{"formula": "low-density amorphous InGaZnO₄ (4.75 g/cm³)", "case": "O atom (bonded to 1 In and 2 Ga; 3.51 Å from the defect) at interstitial H (charge +1; as a hydroxyl; nearest metals Ga at 2.4 Å, Zn at 2.6 Å, Ga at 3.2 Å, In at 3.2 Å and Ga at 3.4 Å)", "xc": "r²SCAN", "remark": "such values missed their lab check; a learned potential made the glass; includes a lasting rearrangement of the glass", "¹⁷O quadrupolar coupling constant C_Q [MHz]": 4.87, "electric-field-gradient (EFG) asymmetry η": 0.42}